Simulation summary

- a-In-Ga-O (cation ratio In:Ga = 1:2), O atom (bonded to 2 In and 1 Ga at 1.79 to 2.14 Å), defect-free, quenched sample 2: HSE06 on r2SCAN geometries (remark: such values missed their lab check; a learned potential made the glass) ¹⁷O quadrupole coupling constant (C_Q) 4.89 MHz
- beta-silicon nitride, titanium substitutional on silicon, net spin 0 μB at charge 0 and 1 μB at charge -1: r2SCAN (remark: such energies were too low in their lab check) Eem for electron capture at q = 0 (vertical, if radiative) 1.09 eV, vertical photoionization energy for electron emission from charge state -1 2.52 eV, vertical emission energy for radiative hole capture at charge state -1 2.47 eV, vertical absorption energy for exciting a valence band electron to the defect at charge 0 3.90 eV
- gaseous HfCl(NMe2)2, name: chlorobis(dimethylamido)hafnium: ωB97X-D3(BJ) q_Hirshfeld(Hf) 0.52 e, q_Hirshfeld(Cl) -0.27 e, q_Hirshfeld per NMe2 ligand -0.13 e, Hirshfeld atomic spin population of hafnium 0.94, Hirshfeld atomic spin population of chlorine 0.02, ρ_spin(Hirshfeld) per NMe₂ ligand 0.02
- intermediate in the aqueous cleavage of the Sn-O bond of Sn(CH3)(OH)2-OSn(OH)2CH3 (a cluster model of a tin-oxo resist) by HF with H3O⁺, 3 further explicit waters, etchant at 1 mol/L, its parts already together, a path on which the metal first binds the new group; at this point: with the bond whole and a new group other than water on the metal: B3LYP-D4/C-PCM internuclear distance of the scissile Sn–O bond to the leaving group 2.266 Å, Sn–F distance to the incoming group 2.048 Å, new bond–leaving group bond angle 168 °